Calculations on Rb₂LaBiTe₄ in P2/m (at 1 gigapascals) with PBEsol yield a calculated smallest direct gap of 1.582 eV.
Calculations on C18H8N4S2 in C2/m with rVV10 yield a calculated smallest direct gap of 0.636 eV.
Calculations on KClF₆ in R-3m (-0.8% biaxial strain parallel to (11-20)) with vdW-DF3-opt1 yield a calculated smallest direct gap of 3.467 eV.
Calculations on SiGeS₄ in P-3m1 with DD-r²SCANH yield a calculated smallest direct gap of 2.039 eV.
With HSE06, we obtain for Sr3MoO6 in P21/c (-1% biaxial strain in the (100) plane) a calculated smallest direct gap of 3.912 eV.
With r²SCANh, we obtain for Li₂HPS₄ in P1 (-3% [100] uniaxial strain, lateral dimensions fixed) a calculated smallest direct gap of 3.708 eV.
Calculations on C₁₆H₂₄Cl₂N₂O₄ in P-1 (-1% biaxial strain parallel to (001)) with r²SCAN+D3(BJ)-ATM yield a calculated smallest direct gap of 1.827 eV.
With PBE0-1/3, we obtain for Hg2MgZn3S6 in Pm a calculated smallest direct gap of 3.109 eV.